First-principles data

When V_C× (next to 3 Al and 3 Zr) in rhombohedral Al₄Zr₂C₅ (No. 166) (33-atom supercell, referenced to the pure elements) is calculated with BLYP (remark: doubtful: it includes the strain energy of another functional's geometry), the E_form is 1.15 eV.
When a neutral In vacancy in Al2InN3 (Cmc21) (48-atom cell, from the pure elements) is calculated with PBE, the E_form is 5.67 eV.
We ran SevenNet-l3i5 (machine-learned potential) on a neutral Nb vacancy in TaNb2N3 (P-6m2) (under +1.5% of biaxial strain in the (0001) plane, 24-atom cell, from the pure elements) and found that its E_form is 3.26 eV.
When a neutral S vacancy in LiAuS (Fddd) (24-atom cell, from the pure elements) is calculated with SevenNet-l3i5 (machine-learned potential), the E_form is 2.05 eV.
We ran PBE on Oᵢ× in trigonal Hf₂S₃Te (No. 156) (24-atom supercell, referenced to the pure elements) (remark: doubtful: it includes the strain energy of another functional's geometry) and found that its E_form is -1.20 eV.
When V_Zr× in monoclinic ZrTiPt₂Si₄ (No. 6) (32-atom supercell, referenced to the pure elements) is calculated with r²SCAN (remark: doubtful: it includes the strain energy of another functional's geometry), the E_form is 2.60 eV.
When a neutral Si vacancy (next to 1 Mo, 5 Si, 3 Ta and 1 W) in TaWMoSi6 (Fmm2) (27-atom cell, from the pure elements) is calculated with WC (remark: doubtful: it includes the strain energy of another functional's geometry), the E_form is 3.21 eV.
We ran revPBE on Oᵢ× in hexagonal WMoN₂ (No. 194) (32-atom supercell, referenced to the pure elements) (remark: doubtful: it includes the strain energy of another functional's geometry) and found that its E_form is 2.99 eV.
When Nᵢ× in hexagonal WMo₂C₃ (No. 187) (24-atom supercell, referenced to the pure elements) is calculated with optB88-vdW (remark: doubtful: it includes the strain energy of another functional's geometry), the E_form is 3.88 eV.
When V_Te× in trigonal HfTe₂ (No. 164) (Hf-rich environment, 27 atoms per supercell) is calculated with r²SCAN (remark: doubtful: it includes the strain energy of another functional's geometry), the E_form is 1.47 eV.
We ran r²SCAN on V_Te× (site 3 of 4) in trigonal W₃MoS₄Te₄ (No. 156) (36-atom supercell, referenced to the pure elements) (remark: doubtful: it includes the strain energy of another functional's geometry) and found that its E_form is 1.91 eV.
When V_Al× (next to 8 Al, 2 Mo and 2 Ti) in monoclinic TiMoAl₆ (No. 12) (24-atom supercell, referenced to the pure elements) is calculated with r²SCAN, the E_form is 1.92 eV.